Simulation summary

## niobium chromium boride NbCrB₂ (Amm2)
OFR2 results
N(E) within ~0.2 eV of EF: 0.533 states/eV per atom
avg. Fermi velocity vF: 3.749 10⁵ m/s

## C₆H₁₄O₅ (C2), at 3 GPa
HSE06+D3 results
calculated min. direct gap: 7.977 eV
direction-averaged hole mass mh (harmonic mean): 1.847 m₀

## S₃Sb₄ (R3̄m), -0.5% biaxial strain in the (0001) plane
rev-vdW-DF2 results
V/N: 26.1 A^3/atom

## Cd2SnGeAs4 (Ama2)
MACE-MPA-0 (machine-learned potential) results
V/N: 28.5 A^3/atom

## RhLiZnGa intermetallic (Pm), +0.75% uniaxial strain along [001]
r2SCAN results
V/N: 13.7 A^3/atom

## HfO₈SiZr₂ (Immm)
SevenNet-0+D3(BJ) (machine-learned potential) results
lowest Γ-point phonon frequency excluding acoustic modes (imaginary reported as negative): 64.56 1/cm

## MoIr₃Mn₂ intermetallic (C2/m)
PBEsol results
remark: not the ground state
K0: 240 GPa

## MoW5Ir4Ni2 (Cm), -2.4% biaxial strain in the (001) plane
r2SCAN results
maximum first-shell bond length around nickel: 2.824 Å
perpendicular strain ε⊥ along the (001) normal: 2.623 %

## CdCu2O3 (Pmmn), on the lattice of SrCu2O3
LDA results
calculated energy gap: 0.00 eV

## BaCdPt intermetallic (P4/nmm), +2.4% biaxial strain in the (001) plane, other dimensions held
PET-OMAD-S (machine-learned potential) results
total energy per atom referenced to zero strain: 9.325 meV atom⁻¹
mean in-plane stress (negative in compression): 2.256 GPa

## Au₅Ag₄Bi intermetallic (P3m1)
r2SCAN results
V/N: 21.1 A^3/atom

## ScFe₅ intermetallic (P6/mmm), +1.5% shear strain between [1-100] and [11-20]
PBEsol results
N(E) within ~0.2 eV of EF: 0.893 states/eV per atom
spin polarization P close to the Fermi level: 2.44 %
highest spin magnetic moment among all atomic sites: 1.909 μ_B
total energy per atom referenced to zero strain: 0.823 meV atom⁻¹
shear component of the stress tensor: 1.353 GPa